Computed values

Q: What does B2GP-PLYP-D3(BJ)//ωB97X-D3(BJ) give for the gas-phase dissociative ionization e⁻ + WOCl4(OMe2) → WOCl3(OMe2) + Cl⁺ + 2 e⁻ (remark: not checked against measurements)?
A: The minimum energy thermochemically required for the reaction at 0 K is 15.63 eV.

Q: What does B2GP-PLYP-D3(BJ)//ωB97X-D3(BJ) give for the gas-phase dissociative ionization e⁻ + SnF(NH2)2 → SnF(NH2) + NH2⁺ + 2 e⁻ (remark: not checked against measurements)?
A: The minimum energy thermochemically required for the reaction at 0 K is 12.13 eV.

Q: What does r2SCAN-D4//ωB97X-D3(BJ) give for the gas-phase dissociative electron attachment e⁻ + LaCl3(NHMe2) → LaCl2(NHMe2) + Cl⁻ (remark: not checked against measurements)?
A: The minimum energy thermochemically required for the reaction at 0 K is 2.01 eV.

Task: estimate the ωB97M-V//ωB97X-D3(BJ) result for the gas-phase dissociative ionization e⁻ + GaMe2(AsH3) → GaMe2⁺ + AsH3 + 2 e⁻ (remark: not checked against measurements).
Answer: minimum energy thermochemically required for the reaction at 0 K 6.04 eV

Task: estimate the r2SCAN-D4//ωB97X-D3(BJ) result for the gas-phase dissociative ionization e⁻ + Ir(MeCp)(C2H4) → Ir(MeCp)⁺ + C2H4 + 2 e⁻ (remark: not checked against measurements).
Answer: minimum energy thermochemically required for the reaction at 0 K 9.45 eV

Task: estimate the r2SCAN-D4//ωB97X-D3(BJ) result for the gas-phase dissociative electron attachment e⁻ + RuO2H2 → Ru(O)H2 + O⁻ (remark: not checked against measurements).
Answer: minimum energy thermochemically required for the reaction at 0 K 4.13 eV

Q: What does PBE0-D3(BJ)//ωB97X-D3(BJ) give for the gas-phase dissociative electron attachment e⁻ + Ru(C2Me2)(CO)3 → Ru(C2Me2)(CO)2⁻ + CO (C2Me2: 2-butyne) (remark: not checked against measurements)?
A: The minimum energy thermochemically required for the reaction at 0 K is 0.27 eV.

Q: What does ωB97M-V//ωB97X-D3(BJ) give for the process SeO2F2(g) + e⁻ → SeO2F(g) + F⁺(g) + 2e⁻ (remark: not checked against measurements)?
A: The minimum energy thermochemically required for the reaction at 0 K is 20.78 eV.

Q: What does B2GP-PLYP-D3(BJ)//ωB97X-D3(BJ) give for the gas-phase dissociative ionization e⁻ + CuMe2 → CuMe + CH3⁺ + 2 e⁻ (remark: not checked against measurements; the double hybrid and the other functionals disagree)?
A: The minimum energy thermochemically required for the reaction at 0 K is 10.18 eV.

Task: estimate the B2GP-PLYP-D3(BJ)//ωB97X-D3(BJ) result for the gas-phase dissociative ionization e⁻ + GeMeF3 → GeMeF2 + F⁺ + 2 e⁻ (remark: not checked against measurements).
Answer: minimum energy thermochemically required for the reaction at 0 K 22.90 eV

Task: estimate the r2SCAN-D4//ωB97X-D3(BJ) result for the gas-phase dissociative electron attachment e⁻ + SbH2Et → SbH2 + C2H5⁻ (remark: not checked against measurements).
Answer: minimum energy thermochemically required for the reaction at 0 K 2.46 eV

Q: What does r2SCAN-D4//ωB97X-D3(BJ) give for BiF3⁺ formation from gas-phase BiF4 (e⁻ + BiF4 → BiF3⁺ + F + 2e⁻) (remark: not checked against measurements)?
A: The minimum energy thermochemically required for the reaction at 0 K is 13.43 eV.

Task: estimate the PBE0-D3(BJ)//ωB97X-D3(BJ) result for the gas-phase dissociative ionization e⁻ + MoO(Me-amd) → Mo(Me-amd)⁺ + O + 2 e⁻ (Me-amd: N,N'-dimethylacetamidinato) (remark: not checked against measurements).
Answer: minimum energy thermochemically required for the reaction at 0 K 12.15 eV

Task: estimate the CCSD(T)//ωB97X-D3(BJ) result for the gas-phase dissociative ionization e⁻ + V(O)Me3 → V(O)Me2 + CH3⁺ + 2 e⁻ (remark: not checked against measurements; some of this molecule's thresholds have a large triples correction).
Answer: minimum energy thermochemically required for the reaction at 0 K 12.43 eV

Task: estimate the B2GP-PLYP-D3(BJ)//ωB97X-D3(BJ) result for the gas-phase dissociative ionization e⁻ + NHF2 → NF2 + H⁺ + 2 e⁻ (remark: not checked against measurements).
Answer: minimum energy thermochemically required for the reaction at 0 K 16.57 eV

Task: estimate the r2SCAN-D4//ωB97X-D3(BJ) result for the gas-phase dissociative ionization e⁻ + HfCp(OH)3 → HfCp(OH)2⁺ + OH + 2 e⁻ (remark: not checked against measurements).
Answer: minimum energy thermochemically required for the reaction at 0 K 11.19 eV

Task: estimate the ωB97M-V//ωB97X-D3(BJ) result for the gas-phase dissociative electron attachment e⁻ + Zr(iPr)Cl3 → ZrCl3⁻ + iPr (remark: not checked against measurements; a ground state's spin is unsure).
Answer: minimum energy thermochemically required for the reaction at 0 K 1.23 eV

Q: What does ωB97M-V//ωB97X-D3(BJ) give for the process SbOCl(g) + e⁻ → SbO(g) + Cl⁺(g) + 2e⁻ (remark: not checked against measurements)?
A: The minimum energy thermochemically required for the reaction at 0 K is 16.39 eV.

Q: What does ωB97M-V//ωB97X-D3(BJ) give for GeCl2(OH)⁺ formation from gas-phase GeCl3(OH) (e⁻ + GeCl3(OH) → GeCl2(OH)⁺ + Cl + 2e⁻) (remark: not checked against measurements)?
A: The minimum energy thermochemically required for the reaction at 0 K is 12.10 eV.

Q: What does PBE0-D3(BJ)//ωB97X-D3(BJ) give for the gas-phase dissociative electron attachment e⁻ + SiCl2(NH3) → SiCl2⁻ + NH3 (remark: not checked against measurements)?
A: The minimum energy thermochemically required for the reaction at 0 K is -0.36 eV.

Q: What does ωB97M-V//ωB97X-D3(BJ) give for the gas-phase dissociative electron attachment e⁻ + SiF3(NHtBu) → SiF3 + NHtBu⁻ (remark: not checked against measurements)?
A: The minimum energy thermochemically required for the reaction at 0 K is 4.21 eV.

Task: estimate the CCSD(T)//ωB97X-D3(BJ) result for the gas-phase dissociative ionization e⁻ + tBuF → tBu⁺ + F + 2 e⁻ (parent molecule: tert-butyl fluoride).
Answer: minimum energy thermochemically required for the reaction at 0 K 11.78 eV

Task: estimate the r2SCAN-D4//ωB97X-D3(BJ) result for the gas-phase dissociative electron attachment e⁻ + MgEtCl → MgCl⁻ + C2H5 (remark: not checked against measurements).
Answer: minimum energy thermochemically required for the reaction at 0 K 0.71 eV

Q: What does CCSD(T)//ωB97X-D3(BJ) give for dissociative electron capture by gaseous YHCl2 to give YHCl + Cl⁻ (remark: not checked against measurements)?
A: The minimum energy thermochemically required for the reaction at 0 K is 1.87 eV.